Calculated properties

| Compound | Symmetry | System | Method | Remark | Result |
|---|---|---|---|---|---|
| cobalt cyanamide | P6_3/mmc, hexagonal | As interstitial defect (As_i) | DFT-r2SCAN | - | single-atom arsenic binding energy in the host -4.38 eV; partial atomic volume of a single added As atom 19.7 Å^3; difference in total cell magnetic moment (with minus without one interstitial As atom) 1 μB |
| K2NiF4-type Ba2ZrO4 | - | As interstitial defect (As_i) | DFT-r2SCAN | with one O atom pushed out of its site | single-atom arsenic binding energy in the host -3.84 eV; partial atomic volume of a single added As atom 28.3 Å^3 |
| In2Te | P-3m1, trigonal | As interstitial defect (As_i) | r²SCAN+rVV10 | - | single-atom arsenic binding energy in the host -0.97 eV; partial atomic volume of a single added As atom 47.5 Å^3; difference in total cell magnetic moment (with minus without one interstitial As atom) 0.00 μB |